Formula & Space group & Theory & Remark & Result \\
\hline
Nb2MoAu & Fm-3m & MACE-MPA-0 (machine-learned potential) & doubtful: the cell is unstable against strain in DFT & single-crystal elastic constant C11 163.6 GPa; single-crystal elastic constant C12 192.6 GPa; single-crystal elastic constant C44 36.48 GPa \\
La2AlGaO6 & R-3 & DFT-PBEsol & doubtful: the cell is unstable against strain in DFT & single-crystal elastic constant C11 252.2 GPa; single-crystal elastic constant C12 208.9 GPa; single-crystal elastic constant C13 103.2 GPa; single-crystal elastic constant C33 355.0 GPa; single-crystal elastic constant C44 48.01 GPa \\
W$_4$RhAl$_5$ & P4/m & PET-OMAD-S (machine-learned potential) & - & single-crystal elastic constant C11 305.9 GPa; single-crystal elastic constant C12 123.3 GPa; single-crystal elastic constant C13 148.1 GPa; single-crystal elastic constant C33 268.0 GPa; single-crystal elastic constant C44 84.75 GPa \\
Mg$_2$Rh$_2$P & P4/mbm & PET-OMat-S (machine-learned potential) & doubtful: the cell is unstable against strain in DFT & single-crystal elastic constant C11 134.2 GPa; single-crystal elastic constant C12 187.2 GPa; single-crystal elastic constant C13 62.06 GPa; single-crystal elastic constant C33 146.1 GPa; single-crystal elastic constant C44 28.91 GPa \\
Cs$_2$PbMnBr$_6$ & P$\bar{3}$m1 & PET-OMat-S (machine-learned potential) & - & single-crystal elastic constant C11 13.88 GPa; single-crystal elastic constant C12 5.84 GPa; single-crystal elastic constant C13 2.35 GPa; single-crystal elastic constant C33 30.45 GPa; single-crystal elastic constant C44 -0.66 GPa \\
TaPtCuAl & F$\bar{4}$3m & EAM (force field) & - & single-crystal elastic constant C11 99.01 GPa; single-crystal elastic constant C12 124.6 GPa; single-crystal elastic constant C44 46.18 GPa \\
CaZn2SSe2 & I-4m2 & DFT-PBEsol & doubtful: the cell is unstable against strain in DFT & single-crystal elastic constant C11 88.63 GPa; single-crystal elastic constant C12 25.40 GPa; single-crystal elastic constant C13 48.50 GPa; single-crystal elastic constant C33 84.11 GPa; single-crystal elastic constant C44 -29.33 GPa \\
NiRh$_2$Al$_3$ & P$\bar{3}$m1 & DFT-PBEsol & doubtful: the cell is unstable against strain in DFT & single-crystal elastic constant C11 304.6 GPa; single-crystal elastic constant C12 161.8 GPa; single-crystal elastic constant C13 120.4 GPa; single-crystal elastic constant C33 353.8 GPa; single-crystal elastic constant C44 20.32 GPa \\
GaNbF6 & Fm-3m & PET-MAD-S 1.6 (machine-learned potential) & - & single-crystal elastic constant C11 17.95 GPa; single-crystal elastic constant C12 6.32 GPa; single-crystal elastic constant C44 -7.85 GPa \\
Hf$_2$GaGe$_3$ & R$\bar{3}$m & PET-OMAD-S (machine-learned potential) & doubtful: the cell is unstable against strain in DFT & single-crystal elastic constant C11 100.1 GPa; single-crystal elastic constant C12 107.1 GPa; single-crystal elastic constant C13 82.24 GPa; single-crystal elastic constant C33 163.6 GPa; single-crystal elastic constant C44 -4.11 GPa \\
ZrPtZnIn & F$\bar{4}$3m & SevenNet-l3i5 (machine-learned potential) & - & single-crystal elastic constant C11 106.4 GPa; single-crystal elastic constant C12 110.8 GPa; single-crystal elastic constant C44 32.19 GPa \\
Zr$_4$PdAu & I422 & EAM (force field) & - & single-crystal elastic constant C11 121.9 GPa; single-crystal elastic constant C12 147.5 GPa; single-crystal elastic constant C13 112.2 GPa; single-crystal elastic constant C33 166.5 GPa; single-crystal elastic constant C44 26.69 GPa \\
Pt$_3$In$_2$S$_2$ & R$\bar{3}$m & DFT-PBEsol & doubtful: the cell is unstable against strain in DFT & single-crystal elastic constant C11 90.79 GPa; single-crystal elastic constant C12 96.82 GPa; single-crystal elastic constant C13 69.05 GPa; single-crystal elastic constant C33 164.9 GPa; single-crystal elastic constant C44 31.82 GPa \\
Zn3SnSe4 & I-42m & DFT-PBEsol & doubtful: the cell is unstable against strain in DFT & single-crystal elastic constant C11 67.95 GPa; single-crystal elastic constant C12 48.21 GPa; single-crystal elastic constant C13 47.53 GPa; single-crystal elastic constant C33 62.48 GPa; single-crystal elastic constant C44 -25.75 GPa \\
Ru$_2$AlSi$_2$ & P$\bar{3}$m1 & MACE-MPA-0 (machine-learned potential) & doubtful: the cell is unstable against strain in DFT & single-crystal elastic constant C11 260.2 GPa; single-crystal elastic constant C12 108.8 GPa; single-crystal elastic constant C13 139.4 GPa; single-crystal elastic constant C33 379.1 GPa; single-crystal elastic constant C44 -24.34 GPa \\
PbSiAs$_2$ & I$\bar{4}$2d & DFT (LDA) & doubtful: the cell is unstable against strain in DFT & single-crystal elastic constant C11 119.2 GPa; single-crystal elastic constant C12 64.84 GPa; single-crystal elastic constant C13 42.02 GPa; single-crystal elastic constant C33 43.41 GPa; single-crystal elastic constant C44 16.99 GPa \\
Au2AgNiIn2 & P-4m2 & DFT-PBEsol & doubtful: the cell is unstable against strain in DFT & single-crystal elastic constant C11 86.39 GPa; single-crystal elastic constant C12 107.6 GPa; single-crystal elastic constant C13 99.71 GPa; single-crystal elastic constant C33 126.9 GPa; single-crystal elastic constant C44 20.40 GPa \\
ZnPb$_2$HgS$_4$ & P$\bar{4}$2m & DFT (LDA) & doubtful: the cell is unstable against strain in DFT & single-crystal elastic constant C11 56.43 GPa; single-crystal elastic constant C12 50.46 GPa; single-crystal elastic constant C13 53.77 GPa; single-crystal elastic constant C33 79.58 GPa; single-crystal elastic constant C44 -56.29 GPa \\
LiN$_3$ & R$\bar{3}$m & BLYP+D3(BJ) & doubtful: the cell is unstable against strain in DFT & single-crystal elastic constant C11 70.00 GPa; single-crystal elastic constant C12 21.49 GPa; single-crystal elastic constant C13 25.88 GPa; single-crystal elastic constant C33 210.2 GPa; single-crystal elastic constant C44 -1.08 GPa \\
Li2AuBr & Fm-3m & PET-MAD-S 1.6 (machine-learned potential) & - & single-crystal elastic constant C11 79.10 GPa; single-crystal elastic constant C12 6.14 GPa; single-crystal elastic constant C44 -2.61 GPa \\
TaCuNi & P63/mmc & DFT-HSE06 & doubtful: the cell is unstable against strain in DFT & single-crystal elastic constant C11 250.8 GPa; single-crystal elastic constant C12 256.3 GPa; single-crystal elastic constant C13 126.1 GPa; single-crystal elastic constant C33 343.6 GPa; single-crystal elastic constant C44 59.29 GPa \\
LaScNb$_2$O$_8$ & I$\bar{4}$ & SevenNet-0+D3(BJ) (machine-learned potential) & doubtful: the cell is unstable against strain in DFT & single-crystal elastic constant C11 204.7 GPa; single-crystal elastic constant C12 117.4 GPa; single-crystal elastic constant C13 79.78 GPa; single-crystal elastic constant C33 166.9 GPa; single-crystal elastic constant C44 22.71 GPa \\
ScNbIn & I4mm & DFT-HSE06 & doubtful: the cell is unstable against strain in DFT & single-crystal elastic constant C11 82.56 GPa; single-crystal elastic constant C12 148.0 GPa; single-crystal elastic constant C13 94.33 GPa; single-crystal elastic constant C33 113.7 GPa; single-crystal elastic constant C44 105.9 GPa \\
SrBaPCl & P3m1 & DFT-PBEsol & - & single-crystal elastic constant C11 47.29 GPa; single-crystal elastic constant C12 16.73 GPa; single-crystal elastic constant C13 19.66 GPa; single-crystal elastic constant C33 58.18 GPa; single-crystal elastic constant C44 -1.75 GPa \\